formula & system & functional & remark & mean bond length ⟨r⟩ of the stretching bonds [Å] & Cartesian interatomic force constant along the bond [eV/Å²] \\
\hline
H-covered Si(001)-2×1 & band of the Si-H stretch of SiH2 bonded to two Si (the lower in wavenumber of 2 such; one mode per cell) at the reacting site before the step H* + H* → H2(g) (with one atom from each of two neighbouring top atoms that aren't dimerised (SiH-H and GeH-H); each site atom also has an outer H), 2.4 nm² cell & r²SCAN+rVV10 & - & 1.493 & 15.9 \\
H-passivated Si$_{0.5}$Ge$_{0.5}$(100)-2×1 surface with one H atom per dimer atom & band of the Ge-H stretch of GeH bonded to Ge and two Si (one mode per cell) at the reacting site after the step Si-H* + MoO2Cl2 → Si-MoO2Cl* + HCl, 1.2 nm² per periodic cell & r²SCAN+rVV10 & one random arrangement of the alloy; the product may have lower forms & 1.534 & 15.5 \\